Simulation summary

We ran DFT-PBEsol on LaNi2AsN (Cmcm) and found that its reflectivity at 589 nm is 44.09 %, its index of refraction at 589 nm is 2.531, its k at 589 nm is 2.375, its index of refraction at 193 nm is 2.180 and its k at 193 nm is 1.567.
When Cu2ScInS4 (P2221) is calculated with DFT-HSE06, the volume per atom is 21 Å³ per atom.
We ran r2SCAN+D3(BJ) on HfSn4S8Se2 (C2/m) (-3% (001) biaxial strain) and found that its E(ε) − E(0) is 12.88 meV per atom and its average in-plane stress (tensile positive) is -3.001 GPa.
When MnV5B8 (C2) (-1% (100) biaxial strain) is calculated with DFT-r2SCAN, the mean density of states in a window of roughly ±0.4 eV centred on EF is 0.354 states/eV per atom and the spin polarisation near the Fermi level is 3.31 %.
We ran DFT (LDA) on CsNiF3 (Pm-3m) (remark: not the ground state; doubtful: it includes the strain energy of another functional's geometry) and found that its formation energy per atom is -2.3 eV atom⁻¹.
When AlGaB4 (Fddd) is calculated with DFT-r2SCAN, the mean density of states in a window of roughly ±0.4 eV centred on EF is 0.130 states/eV per atom and the energy per atom referenced to the Immm atomic arrangement is 3.448 meV per atom.
When W3MoSi8 (Cmmm) is calculated with TPSS, the mean density of states in a window of roughly ±0.4 eV centred on EF is 0.126 states/eV per atom.
We ran DFT-r2SCAN on Cs2GeClBr5 (I4mm) and found that its volume per atom is 35 Å³ per atom.
When LuZn2SbO6 (R3) is calculated with DFT-PBEsol, the hole eff. mass (directional harmonic avg.) is 2.461 mₑ, the G_Hill is 69.48 GPa, the E_VRH is 182.8 GPa, the single-crystal elastic constant C11 is 284.3 GPa and the single-crystal elastic constant C12 is 139.1 GPa.
We ran DFT-r2SCAN on TiWCoCu (Pm) and found that its volume per atom is 14 Å³ per atom.
When Mg2Gd (Fd-3m) is calculated with DFT-PBEsol, the mean density of states in a window of roughly ±0.2 eV centred on EF is 1.409 states/eV per atom, the spin polarisation near the Fermi level is 6.79 % and the maximum site-projected spin moment is 6.930 Bohr magnetons.
We ran MS-B86bl on CaRuFeGe2 (I-4m2) and found that its net spin moment is 0.5 μB/atom.
As measured, unstrained CaO (Fm-3m) has a band gap of 6.9 eV (direct, optical). When rock-salt CaO (Fm-3m) (-3.6% biaxial strain in the (110) plane) is calculated with rVV10, the calculated bandgap energy is 3.4 eV.
When B5N3As2 (Cm) (+2% (001) biaxial strain) is calculated with DFT-PBEsol, the volume per atom is 9 Å³ per atom.
We ran PET-OMAD-S (machine-learned potential) on Al2NP (Pmn21) and found that its G_Hill is 55.03 GPa, its E_VRH is 142.8 GPa, its Hill-averaged Poisson ratio is 0.298, its Vickers hardness HV from an empirical formula is 8.309 GPa, its isotropic aggregate VP is 8.232 km s⁻¹ and its vt (polycrystal) is 4.418 km s⁻¹.
When InGaAl3P5 (R3m) (+1.2% (0001) biaxial strain) is calculated with DFT-PBEsol, the volume per atom is 22 Å³ per atom.